Computed values

Ag3W in Fm-3m, No. 225
functional: vdW-DF-cx
remark: doubtful
density of states within about 0.4 eV of the Fermi energy: 0.835 states/eV per atom

TaNbC2 in Pmm2, No. 25, P_C (next to 2 Nb and 4 Ta), 1/16 substitution
functional: PBEsol
density of states within about 0.4 eV of the Fermi energy: 0.692 states/eV per atom

NbWMo2Se8 in Pmm2, No. 25, V_Mo^× (site 2 of 2), 24 atoms/cell
functional: r2SCAN+D3(BJ)
density of states within about 0.4 eV of the Fermi energy: 0.586 states/eV per atom

Pt2Ga3 in P-3m1, Sn substituting for Ga (11-fold site), 16.7% Sn
functional: PBEsol
density of states within about 0.4 eV of the Fermi energy: 0.199 states/eV per atom

YBa2Cu3O7 in Pmmm, No. 47, Cl_O (site 2 of 4), 7.14% Cl-doped
functional: PBE
remark: doubtful
density of states within about 0.4 eV of the Fermi energy: 0.299 states/eV per atom

CdI2-type iron(II) bromide in P-3m1, No. 164, Ag_Fe, 25% Ag-doped
functional: rev-vdW-DF2
density of states within about 0.4 eV of the Fermi energy: 0.854 states/eV per atom
spin polarization near E_F: -74.75 %
total spin magnetic moment of the cell: 13 μ_B
maximum atom-resolved spin moment: 3.563 μ_B

Pt6NiIrSi8 in Cm
functional: revTPSS
density of states within about 0.4 eV of the Fermi energy: 0.249 states/eV per atom

copper indium diselenide (CuInSe2) in R3m, No. 160, I_Se (next to 1 Cu and 3 In), 12.5% I-doped
functional: r2SCAN
density of states within about 0.4 eV of the Fermi energy: 0.244 states/eV per atom

Ru2CoNi3Al6 in Cmmm, No. 65, C_i^×, 36 atoms/cell
functional: r2SCAN
density of states within about 0.4 eV of the Fermi energy: 0.386 states/eV per atom

SnPb2CGe2 in P3m1, No. 156
functional: PW91
density of states within about 0.4 eV of the Fermi energy: 0.234 states/eV per atom

LaAl6 in P4/nbm, No. 125
functional: r2SCAN+D4
density of states within about 0.4 eV of the Fermi energy: 0.249 states/eV per atom

Hf3CN2 in Immm, No. 71
functional: LAK
density of states within about 0.4 eV of the Fermi energy: 0.236 states/eV per atom

A15 Ta3Ge in Pm-3n
functional: PBEsol+SOC
remark: doubtful
density of states within about 0.4 eV of the Fermi energy: 0.908 states/eV per atom

BaPd2PAs in P4mm, No. 99
functional: MS2
density of states within about 0.4 eV of the Fermi energy: 0.335 states/eV per atom

SnGe in F-43m
functional: PBE
density of states within about 0.4 eV of the Fermi energy: 0.077 states/eV per atom
Voigt–Reuss–Hill shear modulus: 28.56 GPa
Young's modulus E in the Hill approximation: 70.82 GPa
elastic tensor component C11: 73.18 GPa
elastic tensor component C12: 31.43 GPa
elastic tensor component C44: 35.23 GPa

RuNiAl2 in P4/mmm, No. 123
functional: revPBE
density of states within about 0.4 eV of the Fermi energy: 0.369 states/eV per atom

Nb3As3IBr2 in Cm, No. 8
functional: LDA
density of states within about 0.4 eV of the Fermi energy: 0.568 states/eV per atom

Mo3Ir in Pm-3n, Pt substituting for Ir, 25% Pt
functional: PBEsol
density of states within about 0.4 eV of the Fermi energy: 1.053 states/eV per atom

Mo6AlSi in Pm-3, No. 200
functional: PBEsol
density of states within about 0.4 eV of the Fermi energy: 0.480 states/eV per atom

Nb5Se4 in I4/m, neutral Nb-on-Se antisite, 27-atom cell
functional: LAK
density of states within about 0.4 eV of the Fermi energy: 0.483 states/eV per atom

Pd in Fm-3m, neutral H interstitial, 27-atom cell
functional: optB88-vdW
remark: doubtful
density of states within about 0.4 eV of the Fermi energy: 1.468 states/eV per atom

AgGa2 in P4/mmm, No. 123, V_Ag^×, 24 atoms/cell
functional: PBE
density of states within about 0.4 eV of the Fermi energy: 0.375 states/eV per atom

PtCu3Sn4 in P2/m, No. 10
functional: LDA
density of states within about 0.4 eV of the Fermi energy: 0.371 states/eV per atom

CaGaN in P4/nmm, Hf substituting for Ca, 1 in 8
functional: PBE
remark: doubtful
density of states within about 0.4 eV of the Fermi energy: 0.112 states/eV per atom

eta2-AlCu, Cu_Al^× (next to 5 Al and 6 Cu), 30 atoms/cell
functional: PBEsol
density of states within about 0.4 eV of the Fermi energy: 0.216 states/eV per atom

Ti3Se4 in P63/m, No. 176, V_Se^× (6-fold site), 28 atoms/cell
functional: PBEsol
density of states within about 0.4 eV of the Fermi energy: 0.665 states/eV per atom

TiCoGe2Si2 in R3m, No. 160, Co_Ti^×, 24 atoms/cell
functional: PBE
density of states within about 0.4 eV of the Fermi energy: 0.476 states/eV per atom

CuIn2O4 in I41/amd, No. 141, V_Cu^×, 28 atoms/cell
functional: PBEsol
density of states within about 0.4 eV of the Fermi energy: 0.576 states/eV per atom
spin polarization near E_F: -59.22 %
total spin magnetic moment of the cell: 5 μ_B
maximum atom-resolved spin moment: 0.807 μ_B

rocksalt zirconium nitride, Pb_Zr, 1/16 substitution
functional: r2SCAN+SOC
density of states within about 0.4 eV of the Fermi energy: 0.306 states/eV per atom

TiVSi4 in P21/m, No. 11
functional: PBE
density of states within about 0.4 eV of the Fermi energy: 0.484 states/eV per atom

β-brass (CuZn) in Pm-3m
functional: WC
density of states within about 0.4 eV of the Fermi energy: 0.244 states/eV per atom

Au5CuSn6 in P-3m1, No. 164
functional: r2SCAN
density of states within about 0.4 eV of the Fermi energy: 0.318 states/eV per atom